When W(CO)6 adsorbed on the hydroxylated (0001) surface of wurtzite ZnO with 5.6 bridging OH per nm² (molecular adsorption, coverage 0.92 nm⁻²) is calculated with HSE06-D3//r2SCAN+rVV10 (remark: not checked against measurements; the slab has an unscreened polarization field; a bond of the surface opens), the E_ads (negative for stable adsorption) is -1.63 eV.